First-principles data

1. α-quartz SiO2 (P3221), As on Si's site next to F on O's site, charge -1, spin 1/2, about C1 symmetry, nucleus: F with 1 Si at 1.58 Å, part of the defect, 2.83 Å from the atom with the most spin: DFT-HSE06 (remark: this charge is never the stable one; in a test radical the isotropic part was over 25% off the all-electron value) smallest-magnitude ¹⁹F HFC tensor principal component 146 MHz, ¹⁹F principal hyperfine coupling constant (intermediate in magnitude) 146 MHz, principal value of A(¹⁹F) with the largest magnitude 186 MHz, core-polarization contribution to the isotropic ¹⁹F hyperfine constant -4.68 MHz